- Cr at the Σ13 (431)[-111] symmetric tilt grain boundary in bcc Mo, substituting for Mo 2.9 Å from the boundary plane, one solute atom per 1.01 nm²: r2SCAN meta-GGA (remark: this method missed its lab check) impurity segregation energy with respect to the substitutional position in bulk Mo (negative = attractive) -0.04 eV